Within r2SCAN, hexagonal CaO (calcium oxide) (P6$_3$/mmc, #194) is found to have a Fröhlich coupling α of the electrons of 1.88, a binding of the electrons' large polaron of 132.2 meV, a mass of the electrons' large polaron of 0.640 mₑ, a Fröhlich coupling α of the holes of 3.05, a binding of the holes' large polaron of 219.1 meV and an electronic permittivity behind the polarons of 3.15.